Computed values

rhombohedral Hf2V2W3 (space group R-3m) was studied in DFT (PBEsol), where its lowest optical phonon frequency at Γ (imaginary shown as negative) equals 92.23 cm-1, its e-ph resistivity at 300 K (I ∥ ab) equals 36.62 μΩ·cm, its phonon resistivity ρph parallel to c at T = 300 K equals 32.97 μΩ·cm, its electron-phonon coupling parameter equals 0.784 and its mean free path le of conduction electrons at 300 K equals 2.623 nm.
Within PET-OMat-S+D3(BJ) (machine-learned potential), tetragonal OF2 (space group I41/amd) (at 0.5 GPa) is found to have a lowest optical phonon frequency at Γ (imaginary shown as negative) of -27.61 cm-1.
monoclinic Ti4CO (space group P2/m) was studied in MACE-MPA-0 (machine-learned potential), where its lowest optical phonon frequency at Γ (imaginary shown as negative) equals 167.3 cm-1.
Within PET-MAD-S 1.6 (machine-learned potential), trigonal Ga2Al2PN3 (space group P3m1) is found to have a lowest optical phonon frequency at Γ (imaginary shown as negative) of 101.2 cm-1.